We ran ωB97M-V/SMD//B3LYP-D4 with no outer waters on aqueous [MoF5(H2O)]²⁻ (octahedral, quartet) and found that its HOMO energy is -6.711 eV, its LUMO energy (may be a diffuse state) is 0.902 eV, its continuum solvation energy is -949.3 kJ/mol and its dipole moment (about the center of mass) is 10.11 D. We ran ωB97M-V/SMD//B3LYP-D4 with no outer waters on [Bi(NH2OH)(H2O)7]³⁺ dissolved in water (dodecahedral, singlet, ligand bound by 1 O on N, protonated at amine N; ligand, in any protonation state: hydroxylamine) and found that its HOMO energy is -10.597 eV, its LUMO energy (may be a diffuse state) is 0.370 eV, its continuum solvation energy is -1788.4 kJ/mol and its dipole moment (about the center of mass) is 4.94 D. We ran ωB97M-V/SMD//B3LYP-D4 with no outer waters on aqueous [Fe(CN)4(H2O)2]²⁻ (octahedral, singlet, ligand bound by 4 C; ligand, in any protonation state: cyanide) (remark: a species may have a lower form) and found that its HOMO energy is -8.335 eV, its LUMO energy (may be a diffuse state) is 0.924 eV, its continuum solvation energy is -801.1 kJ/mol and its dipole moment (about the center of mass) is 16.82 D. We ran ωB97M-V/SMD//B3LYP-D4 with no outer waters on aqueous [La(C2H4NO2)(H2O)8]²⁺ (tricapped trigonal prismatic, singlet, ligand bound by 1 carboxyl O; ligand, in any protonation state: glycinate) and found that its HOMO energy is -9.860 eV, its LUMO energy (may be a diffuse state) is 0.309 eV, its continuum solvation energy is -909.1 kJ/mol and its dipole moment (about the center of mass) is 10.57 D.